r2SCAN on HSE06 geometries run on α-quartz silica, P–F defect pair (P_Si–F_O), charge +1, spin 1/2, about C1 symmetry, nucleus: Si with 4 O at 1.59 to 1.68 Å, 2.97 Å from the atom with the most spin, mean of 2 alike (remark: this charge is never the stable one; the isotropic part lacks core polarization) finished: ²⁹Si isotropic hyperfine coupling constant = 3.19 MHz, anisotropic ²⁹Si hyperfine constant b (A∥ = a + 2b) = 0.33 MHz